Simulation summary

[DFT-r2SCAN] monoclinic MgCd2Zn5O8 (Pm), neutral vacancy on the O sublattice (VO) (site 3 of 8), relative to the pure elements, supercell of 32 atoms: E_f = 2.15 eV
[DFT-r2SCAN] Pd5Bi2 (P-1), neutral Pd vacancy (site 2 of 4), 28-atom cell, Bi-rich: E_f = 0.02 eV